First-principles data

Q: What does hybrid DFT (HSE06) give for N in place of O near the interface of amorphous SiO$_{2}$ atop amorphous InGaZnO$_{4}$ in model 2 (at a depth of 1.5 Å in amorphous InGaZnO$_{4}$ from interface 1) (remark: one site in one model; a metastable level; a nearby site is lower; a lower state of another sort isn't counted; includes a wider rearrangement of the stack; an unsure charge correction; this method missed its lab check)?
A: The thermodynamic transition level ε(+3/+2) relative to the valence band maximum of amorphous InGaZnO$_{4}$ is 1.16 eV.